Simulation summary

compound; space group; functional; density of electronic states g(E) within roughly 0.2 eV on either side of the Fermi level [states/eV per atom]; modulus of rigidity (Hill average) [GPa]; Young's modulus (Voigt–Reuss–Hill average) [GPa]; C11 [GPa]; C12 [GPa]; C13 [GPa]
PtAg2Sr2O2Se2; I4/mmm, tetragonal; r2SCAN; 0.333; 33.32; 87.66; 172.7; 67.50; 46.97